Simulation summary

Crystal; Space group; Functional; Electrons per atom (filled shells, K 3p); Band centre from the valence band top (filled shells, K 3p) [eV]; Electrons per atom (filled shells, Er 5d); Electrons per atom (filled shells, Sn 5s); Band centre from the valence band top (filled shells, Sn 5s) [eV]; Electrons per atom (filled shells, Sn 5p)
K3Er3SnS8; R-3m; r2SCAN+rVV10; 6.0; -12.74; 1.8; 1.1; -7.27; 1.9